First-principles data

The (100) surface of PdNiGe2 (space group Pmn21) (3.6 Å film) was studied in PBE, where its electronic DOS in a window of about ±0.2 eV centered on the Fermi energy equals 0.579 states/eV per atom.

tetragonal Ge2 Ni1 Pd2 Ru1 (space group P-4m2, tetragonal) was studied in PBEsol, where its unit cell dimension a equals 3.634 Å and its length of lattice vector c equals 6.413 Å.

Within PBEsol, monoclinic Ge3 Ni4 Pt4 Si5 (space group Pm, monoclinic) is found to have a unit cell dimension a of 5.391 Å, a b of 3.505 Å and a length of lattice vector c of 11.75 Å.

V_Cr⁰ in hexagonal Cr3 Fe3 Ge2 (space group P-6m2, hexagonal) (24-atom cell, from the pure elements) was studied in PBE (remark: doubtful), where its E_f equals 0.9 eV.

A neutral Sn vacancy in ZrSnTe (space group P4/nmm) (24-atom cell) was studied in LDA, where its average outward displacement of the defect's nearest neighbors equals -0.074 Å and its maximum host-atom displacement equals 0.192 Å.

Within PBE, Zn4Te3S (space group P-43m) (remark: doubtful) is found to have an average high-frequency dielectric constant of 8.579.

The (110) surface plane of tetragonal Al3 Co1 (space group P4/mmm, tetragonal) (9.7 Å film) was studied in PBEsol, where its surface energy per unit area equals 1.8 J m⁻².

Within HSE06@PBE, trigonal Cd1 Hg1 S3 Zn1 (space group P3m1, trigonal) is found to have a theoretical lowest direct bandgap of 1.367 eV.

As2Si3O9 (space group P63/m) was studied in LDA, where its CBM effective mass equals 1.48 m0.

The (110) surface plane of body-centered cubic W (4.5 Å film) was studied in PBE, where its electronic DOS in a window of about ±0.2 eV centered on the Fermi energy equals 1.001 states/eV per atom.

The (010) surface of SiSn (space group Amm2) (16.9 Å film, hydrogen-capped) was studied in PBEsol, where its ionization potential equals 4.4 eV.

Within LDA, the (11-20) surface plane of rhombohedral Al1 O3 Y1 (space group R-3c, rhombohedral) (10.5 Å film) is found to have an EA of 2.7 eV.